At the r2SCAN level, the (111) surface of Co3CdN (Pm-3m) (ending in half a plane of N over Co3Cd) shows a tensile surface stress τ averaged over in-plane directions of 2.0 N/m.

At the r2SCAN level, the (1 1 0) facet of cubic Laves phase Zn2Hf (a half layer of Zn termination above HfZn) shows a tensile surface stress τ averaged over in-plane directions of 1.4 N/m.

At the r2SCAN level, the (1 1 2) facet of TiLaAsO2 (Cmcm) (O termination above La) shows a tensile surface stress τ averaged over in-plane directions of 1.0 N/m.

At the r2SCAN level, the (0 0 1) facet of Ho2SbO2 (I4/mmm) (a half layer of Sb termination above Ho) shows a tensile surface stress τ averaged over in-plane directions of -0.5 N/m.

According to r2SCAN, the (1 0 2) facet of ordered Mg0.5Cd0.25Zn0.25S (I-42m) (Mg2CdZnS4 termination above Mg2CdZnS4) has a tensile surface stress τ averaged over in-plane directions of 0.1 N/m.

According to r2SCAN, the (1 1 0) facet of antifluorite magnesium silicide (Mg2Si termination above Mg2Si) has a tensile surface stress τ averaged over in-plane directions of 0.4 N/m.

At the r2SCAN level, the (011) surface of Zr3GaC (Cmcm) (ending in Zr over Zr and Zr) shows a tensile surface stress τ averaged over in-plane directions of 1.9 N/m.

At the r2SCAN level, the (0 0 1) facet of Cu2ZrF8 (copper zirconium fluoride) (I222) (2 F termination above Cu and 2 F) shows a tensile surface stress τ averaged over in-plane directions of 0.0 N/m.

At the r2SCAN level, the (010) surface of CuTi(PO4)2 (P21/m) (ending in O over O and CuTiP2O4) shows a tensile surface stress τ averaged over in-plane directions of -0.1 N/m.

At the r2SCAN level, the (1 0 1) facet of intermetallic Sc3Zn5 (I4/mmm) (a half layer of Zn termination above Zn and Sc) shows a tensile surface stress τ averaged over in-plane directions of 1.3 N/m.

According to r2SCAN, the (01-12) facet of GaVO2 (gallium vanadium oxide) (R-3m) (O termination above GaV) has a tensile surface stress τ averaged over in-plane directions of -0.9 N/m.

According to r2SCAN, the (11-26) surface of rhombohedral Cr2Se3 (R-3) (ending in 3 Se over Cr) has a tensile surface stress τ averaged over in-plane directions of 0.9 N/m.

According to r2SCAN, the (1 1 1) facet of CsCl-type HgLi (a half layer of Hg termination above Li) has a tensile surface stress τ averaged over in-plane directions of 0.2 N/m.

At the r2SCAN level, the (001) surface of URhGa5 (P4/mmm) (ending in half a plane of Rh over 2 Ga) shows a tensile surface stress τ averaged over in-plane directions of -0.3 N/m.

According to r2SCAN+rVV10, the (0001) facet of TlTbS2 (thallium terbium sulfide) (R-3m) (a half layer of Tl termination above S) (remark: 4f levels left out) has a tensile surface stress τ averaged over in-plane directions of 0.2 N/m.

According to r2SCAN, the (1 0 3) facet of SmRuSi (samarium ruthenium silicide) (P4/nmm) (Si (out of RuSi) termination above Sm, Ru (out of RuSi) and RuSi) has a tensile surface stress τ averaged over in-plane directions of -0.1 N/m.

At the r2SCAN level, the (1 1 0) facet of CuMnFeS4 (copper manganese iron sulfide) (P4122) (a half layer of Cu termination above Mn2Fe2S8) shows a tensile surface stress τ averaged over in-plane directions of 1.3 N/m.

At the r2SCAN level, the (10-10) facet of intermetallic PdAuBi2 (P-3m1) (Bi termination above PdAu) shows a tensile surface stress τ averaged over in-plane directions of 0.6 N/m.

At the r2SCAN level, the (1 0 1) facet of Sr3Ga2O6 (strontium gallium oxide) (I4/mmm) (GaO termination above O) shows a tensile surface stress τ averaged over in-plane directions of 2.1 N/m.

At the r2SCAN+U+rVV10 level, the (0 0 1) facet of Rb2WBr6 (rubidium tungsten bromide) (C2/m) (RbBr3 termination above W) shows a tensile surface stress τ averaged over in-plane directions of 0.0 N/m.

According to r2SCAN, the (103) surface of TbIr2Si2 (I4/mmm) (ending in Ir over Si) has a tensile surface stress τ averaged over in-plane directions of 0.1 N/m.

At the r2SCAN level, the (001) surface of ThOs2B2 (Fddd) (ending in Os over ThB2) shows a tensile surface stress τ averaged over in-plane directions of 1.0 N/m.

According to r2SCAN+rVV10, the (100) surface of ThBi2 (P4/nmm) (ending in ThBi2 over ThBi2) has a tensile surface stress τ averaged over in-plane directions of 1.0 N/m.

According to r2SCAN, the (0 0 1) facet of CrB-type PdZr (PdZr termination above PdZr) has a tensile surface stress τ averaged over in-plane directions of 1.9 N/m.

According to r2SCAN, the (1 0 0) facet of LaRhC2 (lanthanum rhodium carbide) (P41) (Rh2C3 termination above La2C) has a tensile surface stress τ averaged over in-plane directions of -0.1 N/m.

According to r2SCAN, the (10-10) facet of Sc6FeTe2 (scandium iron telluride) (P-62m) (Sc termination above Te) has a tensile surface stress τ averaged over in-plane directions of 0.2 N/m.

At the r2SCAN level, the (10-11) facet of intermetallic Ca2Pd3In (R-3m) (a half layer of Pd termination above Ca) shows a tensile surface stress τ averaged over in-plane directions of 0.9 N/m.

At the r2SCAN+U level, the (1 0 5) facet of Ba3Mo2O7 (barium molybdenum oxide) (I4/mmm) (O termination above a half layer of O, O and Ba) shows a tensile surface stress τ averaged over in-plane directions of 0.3 N/m.

At the r2SCAN+rVV10 level, the (1 0 1) facet of BaMg2Sb2 (barium magnesium antimonide) (I4/mmm) (a half layer of Ba termination above Mg) shows a tensile surface stress τ averaged over in-plane directions of -0.2 N/m.

At the r2SCAN+rVV10 level, the (10-12) facet of intermetallic CaCuBi (P63/mmc) (CuBi termination above 2 Ca) shows a tensile surface stress τ averaged over in-plane directions of 1.0 N/m.

According to r2SCAN+rVV10, the (1 1 0) facet of C18H30CdN4O6S2 (P-1) (H (out of C3H) termination above H, H (out of CNH), C (out of CH), H, a half layer of H, H (out of CH), CN (out of CNH), CH, 2 H, OH3, 3 C (out of C3H) and C) has a tensile surface stress τ averaged over in-plane directions of 0.2 N/m.

At the r2SCAN level, the (1 0 0) facet of intermetallic Ba2Pd2Ga3 (C2/m) (a half layer of Ga termination above Pd) shows a tensile surface stress τ averaged over in-plane directions of 0.3 N/m.